First-principles data

When neutral silver on the nickel site (next to 2 Ag and 10 Ni) in cubic Ni7Ag in Fm-3m (32-atom supercell, Ni-rich conditions) is calculated with r²SCAN, the formation enthalpy is -0.6 eV. When a neutral missing ruthenium atom in hexagonal perovskite Ba3CaRu2O9 (pure-element reservoirs, 30-atom supercell) is calculated with PET-OMat-S (machine-learned potential), the formation enthalpy is 7.3 eV. When a neutral missing sulfur atom in hexagonal MoSSe in P-6m2 (pure-element reservoirs, 24-atom supercell) is calculated with PBE+D3(BJ), the formation enthalpy is 3.5 eV. We ran SevenNet-l3i5 (machine-learned potential) on a neutral F interstitial in HgTe in P3221 (under +2.25% of biaxial strain in the (0001) plane, 24-atom cell, Te-rich) and found that its formation enthalpy is -2.0 eV. We ran GGA-PBE on a neutral missing zinc atom in cubic Laves phase ZrZn2 (24-atom supercell, Zn-rich conditions) and found that its formation enthalpy is 1.8 eV. When neutral hydrogen at an interstitial site in orthorhombic Sn3SiO8 in Cmmm (pure-element reservoirs, 24-atom supercell) is calculated with GGA-PBEsol (remark: doubtful: it includes the strain energy of another functional's geometry), the formation enthalpy is 0.4 eV. When a neutral missing barium atom in hexagonal Ba3Ca in P6_3/mmc (24-atom supercell, Ca-rich conditions) is calculated with GGA-PBE, the formation enthalpy is 1.1 eV. We ran r²SCAN on a neutral As vacancy in a sheet of BAs (32-atom cell, B-rich) and found that its formation enthalpy is 6.6 eV. We ran GGA-PBEsol on a neutral Ti-on-Al antisite (next to 2 Al, 6 Ga and 4 Ti) in TiGaAl in I41md (24-atom cell, from the pure elements) and found that its formation enthalpy is 0.3 eV. We ran GGA-PBEsol on a neutral missing aluminum atom in zinc-blende AlAs (54-atom supercell, As-rich conditions) (remark: doubtful: it includes the strain energy of another functional's geometry) and found that its formation enthalpy is 3.1 eV. We ran r²SCAN on neutral interstitial palladium in rhombohedral PdNiSi4 in R-3m (pure-element reservoirs, 24-atom supercell) (remark: doubtful: it includes the strain energy of another functional's geometry) and found that its formation enthalpy is 1.5 eV. When a neutral P interstitial in wurtzite GaP in P63mc (36-atom cell, Ga-rich) is calculated with GGA-PBE (remark: doubtful: it includes the strain energy of another functional's geometry), the formation enthalpy is 4.6 eV. We ran DFT-LDA on a neutral missing scandium atom in rhombohedral ScInN2 in R-3m (pure-element reservoirs, 28-atom supercell) (remark: doubtful: it includes the strain energy of another functional's geometry) and found that its formation enthalpy is 9.4 eV. We ran MACE-MPA-0 (machine-learned potential) on a neutral missing nickel atom in L12 MnNi3 in Pm-3m (32-atom supercell, Ni-rich conditions) and found that its formation enthalpy is 1.7 eV. When neutral tellurium on the tungsten site (next to 6 Se) in trigonal Ta2W2Se5Te3 in P3m1 (pure-element reservoirs, 36-atom supercell) is calculated with PET-OMat-S (machine-learned potential) (remark: doubtful: it includes the strain energy of another functional's geometry), the formation enthalpy is 4.0 eV. When a neutral missing germanium atom (site 4 of 7) in trigonal Ge7Si in P3m1 (32-atom supercell, Si-rich conditions) is calculated with PET-MAD-S 1.6 (machine-learned potential), the formation enthalpy is 2.6 eV.